Computed values

r2SCAN+rVV10 run on low-cristobalite SiO2(101) (single-silanol coverage: 4.9 nm⁻²), gain peak (mostly the antisymmetric N-C stretch of CH3 bonded to N) in the infrared difference spectrum (after less before, reacting groups only, field normal to the surface, 20 cm-1 line width) of the step La-O-H* + Hf(NMe2)4 → La-O-Hf(NMe2)3* + HNMe2 (earlier: LaCp3 binds at O-H and loses Cp as CpH, then H2O replaces the grafted group's Cp with OH, releasing CpH (twice)), lateral cell size 1.6 nm² (remark: such values missed their lab check in r2SCAN+rVV10; other bonds also changed, which the equation doesn't show; the product may have lower forms) finished: harmonic wavenumber = 1179 cm-1
GGA-PBEsol run on InGaZnO4 (amorphous, surface OH: 6.9 nm⁻²), band of the bend of OH bonded to Ga and Hf (the lower in wavenumber of 2 such; one mode per cell) at the reacting site after the step O-HfCl3* + H2O → O-HfCl2(OH)* + HCl (earlier: HfCl4 binds at O-H and loses Cl as HCl), lateral cell size 1.2 nm² (remark: such values missed their lab check in r2SCAN+rVV10; one small patch, and a learned potential made the glass; other bonds also changed, which the equation doesn't show; the product may have lower forms) finished: harmonic wavenumber = 739 cm-1
r²SCAN run on α-Al2O3 (R-3c), C on Al's site next to Zn on Al's site, charge +1, C1 symmetry, local vibrational mode: the 3rd highest of 3, mostly of atoms other than the defect's C (remark: its lab check passed, but had no case like this) finished: harmonic wavenumber = 1051 cm-1
rev-vdW-DF2 run on clean (111) surface of iridium, band of the Hf-Cl stretch of Cl bonded to Hf (2 modes per cell) at the reacting site after the step HfCl4 → HfCl3* + Cl*, lateral cell size 1.0 nm² (remark: such values missed their lab check in r2SCAN+rVV10; the product may have lower forms) finished: harmonic wavenumber (intensity-weighted mean) = 353 cm-1
r2SCAN+rVV10 run on AlN(10-10) passivated with one NH2 group on every outermost Al and one H atom on every outermost N, band of the N-H stretch of NH bonded to three Al (one mode per cell) at the reacting site after the step N-H* + N-Hf(NH2)3* → (N)2Hf(NH2)2* + NH3 (earlier: HfCl4 binds at N-H and loses Cl as HCl, then NH3 replaces the grafted group's Cl with NH2, releasing HCl (three times)), lateral cell size 0.9 nm² (remark: the product may have lower forms) finished: harmonic wavenumber = 3357 cm-1, anharmonic wavenumber (Morse estimate) = 3192 cm-1, harmonic wavenumber with D in place of H = 2451 cm-1
r²SCAN run on 4H-silicon carbide, defect pair of a carbon interstitial and an aluminum substitutional on silicon, 4H polytype, charge +3, Cs symmetry, local vibrational mode: the 7th highest of 7 found about its light atoms, shared by the defect's Al and C, in a phonon gap (remark: its lab check passed, but had no case like this; further local modes may be missing) finished: harmonic wavenumber = 653 cm-1, harmonic wavenumber (¹³C in place of ¹²C at a C 2.12 Å from the defect's Al) = 644 cm-1
r2SCAN+rVV10 run on bare Rh(111), band of the umbrella of CH3 bonded to O (one mode per cell) at the reacting site before the step OMe* → O* + CH3* (earlier: OMe is adsorbed alone), 1.0 nm² cell (remark: such values missed their lab check in r2SCAN+rVV10) finished: harmonic wavenumber = 1439 cm-1, harmonic wavenumber with D in place of H = 1083 cm-1
rev-vdW-DF2 run on hydroxylated (-111) surface of monoclinic HfO2 with 2.3 terminal OH/nm² and 2.3 bridging OH/nm², band of the bend of OH bonded to Hf and Mo (the higher in wavenumber of 2 such; one mode per cell) at the reacting site after the step O-MoF5* + H2O → O-MoF4(OH)* + HF (earlier: MoF6 binds at O-H and loses F as HF), lateral cell size 1.3 nm² (remark: such values missed their lab check in r2SCAN+rVV10; other bonds also changed, which the equation doesn't show; the product may have lower forms) finished: harmonic wavenumber = 930 cm-1
GGA-PBEsol run on β-Si3N4(0001) with 6.0 NH2 and 6.0 NH per nm², band of the symmetric N-H stretch of hydrogen-bonded NH2 bonded to Hf and Si (one mode per cell) at the reacting site after the step N-HfCl3* + N2H4 → N-HfCl2(NHNH2)* + HCl (earlier: HfCl4 binds at N-H and loses Cl as HCl), 1.5 nm² cell (remark: such values missed their lab check in r2SCAN+rVV10; the product may have lower forms) finished: harmonic wavenumber = 3153 cm-1
r²SCAN run on wurtzite gallium nitride (#186), defect pair of interstitial fluorine and an oxygen substitutional on nitrogen, charge 0, Cs symmetry, local vibrational mode: the 5th highest of 5, shared by the defect's O and F, in a phonon gap (remark: its lab check passed, but had no case like this) finished: harmonic wavenumber = 382 cm-1, harmonic wavenumber (¹⁸O in place of ¹⁶O at the defect's O) = 375 cm-1
PBEsol at r2SCAN's lattice run on cubic indium oxide, magnesium substitutional on indium, charge -1, S6 symmetry, local vibrational mode: the only one, in a phonon gap (remark: its lab check passed, but had no case like this; may lie within the host's longitudinal optical band) finished: harmonic wavenumber = 264 cm-1
GGA-PBEsol run on Mo(110) with a (2×1) half-layer of O in threefold hollows, band of the rock of CH3 bonded to Si (mixed with the antisymmetric Si-C stretch of CH3 bonded to Si; the 2nd highest in wavenumber of 3 such; 2 modes per cell) at the reacting site after the step SiMe3(NMe2) → SiMe3* + NMe2*, lateral cell size 1.1 nm² (remark: such values missed their lab check in r2SCAN+rVV10; the product may have lower forms) finished: harmonic wavenumber (intensity-weighted mean) = 738 cm-1
GGA-PBEsol run on clean (0001) surface of ruthenium, band of the twist of NH2 bonded to two Ru (one mode per cell) at the reacting site before the step NH2* → NH* + H* (earlier: NH2 is adsorbed alone), lateral cell size 1.0 nm² (remark: such values missed their lab check in r2SCAN+rVV10) finished: harmonic wavenumber = 605 cm-1
PBEsol at r2SCAN's lattice run on hexagonal La2O3 (P-3m1), Sr on La's site next to interstitial H, charge 0, C1 symmetry, local vibrational mode: the 2nd highest of 3, a bend or wag of H across its bond to O finished: harmonic wavenumber = 1150 cm-1
r2SCAN+rVV10 run on Si(111)–OH at 100% coverage of the Si atop sites, loss peak (mostly the O-H stretch of OH bonded to Si) in the infrared difference spectrum (after less before, reacting groups only, field normal to the surface, 20 cm-1 line width) of the step O-H* + MoO2Cl2 → O-MoO2Cl* + HCl, lateral cell size 1.2 nm² (remark: an idealized termination; the product may have lower forms) finished: harmonic wavenumber = 3768 cm-1
r²SCAN run on zinc-blende gallium arsenide, defect pair of interstitial hydrogen and a zinc substitutional on gallium, charge 0, C3v symmetry, local vibrational mode: the 2nd highest of 2, a bend or wag of H across its bonds to As and Zn, 2-fold degenerate finished: harmonic wavenumber = 389 cm-1, harmonic wavenumber (64-site cell, one k-point) = 407 cm-1